Compound & Space group & Case & Method & Remark & Result \\
\hline
Hf$_{4}$PtPd & P4/mmm & - & MACE-MPA-0 (machine-learned potential) & - & V/N 19 Å³ per atom \\
SrNi$_{3}$ & R$\bar{3}$m & - & PBEsol+U & - & density of states N(E) averaged over approximately E$_{F}$ ± 0.2 eV 0.993 states/eV per atom; mean Fermi speed 2.694 10⁵ m/s \\
Ti$_{3}$Sn & Pm$\bar{3}$m & +1% uniaxial strain along [111] & HSEsol & doubtful & mean Fermi speed 2.206 10⁵ m/s \\
In3Ga3P4Sb2 & P3m1 & +3% shear strain between [11-20] and [1-100] & PBEsol & - & strain energy 2.525 meV atom⁻¹; shear stress τ 1.057 GPa \\
Hf2ZrCo3Ni3Ga3 & Imm2 & - & r²SCAN & doubtful: the cells may be in different spin or electronic states, so their differences needn't come from the stated change & ΔH$_{mix}$ relative to HfCoNiGa (F$\bar{4}$3m) and ZrCoNiGa (F$\bar{4}$3m) -57.98 meV atom⁻¹ \\
TiIr & Cmmm & - & PBEsol & without LO-TO splitting & highest optical phonon frequency at Γ 306 cm⁻¹ \\
Ta$_{3}$Rh & Pm$\bar{3}$n & - & r²SCAN & - & heat of formation -0.4 eV/atom \\
In$_{4}$Al$_{3}$As$_{2}$Sb$_{5}$ & R3m & +2% uniaxial strain along [0001] & HSE06 & - & V/N 31 Å³ per atom \\
Au$_{2}$BrI & P$\bar{4}$2$_{1}$m & +1% uniaxial strain along [110] & HSE06+D3(BJ) & doubtful: it relaxed to a cell whose proportions differ from the given one's by over 8% & V/N 29 Å³ per atom \\
Sr$_{3}$Sc$_{2}$Au$_{2}$O$_{5}$Se$_{2}$ & I4/mmm & - & r²SCAN & - & harmonic mean of the directional hole effective masses 0.791 m_0 \\
In$_{5}$AlAs$_{6}$ & P3m1 & - & PET-MAD-S 1.6 (machine-learned potential) & - & heat of formation -0.4 eV/atom \\
LaO & Fm-3m & - & optPBE-vdW & doubtful & density of states N(E) averaged over approximately E$_{F}$ ± 0.4 eV 0.467 states/eV per atom \\
K$_{2}$NaSb & F$\bar{4}$3m & - & HSE06 & - & heat of formation -0.5 eV/atom \\
CsK$_{2}$Ag$_{2}$H$_{5}$ & C2/m & on the lattice of CsK2Na2H5 & HSE06 & - & computed band gap 2.7 eV \\
Hf$_{3}$Nb$_{5}$Ru$_{4}$ & I4/mmm & +2% uniaxial strain along [001] & SevenNet-l3i5 (machine-learned potential) & - & V/N 18 Å³ per atom \\
ZrNbN2 & Pmma & - & HSE06 & - & heat of formation -1.5 eV/atom \\